DFT results

Q: What does r²SCAN+rVV10 give for polar o-HfO2 with 6.25% of the cations replaced by Sc and 1.56% of the O sites left vacant as compensation ((001) film at +1% biaxial strain, one quasi-random Hf30Sc2O63 cell) (remark: not checked against measurements)?
A: The mean static k value at fixed strain is 21.7, the film k value (static, out-of-plane, fixed strain) is 22.4, the average high-frequency dielectric constant ε∞ is 4.69, the static dielectric constant for E ∥ a (long axis), clamped cell is 19.3, the clamped static relative permittivity along b is 23.6 and the static dielectric constant along the polar c axis at fixed strain is 22.4.